* Ti5CoNi4 [P4/mmm]: r2SCAN N_3d(E$_{F}$) of Ti in states/(eV·Ti atom) 1.00, N_3d(E$_{F}$) of Co in states/(eV·Co atom) 0.24, N_3d(E$_{F}$) of Ni in states/(eV·Ni atom) 0.53
* monoclinic LaTa$_{2}$O$_{6}$ [C2/m]: r2SCAN N_5d(E$_{F}$) of La in states/(eV·La atom) 0.006, N_4f(E$_{F}$) of La in states/(eV·La atom) 0.003, N_5d(E$_{F}$) of Ta in states/(eV·Ta atom) 0.21, N_2p(E$_{F}$) of O in states/(eV·O atom) 0.020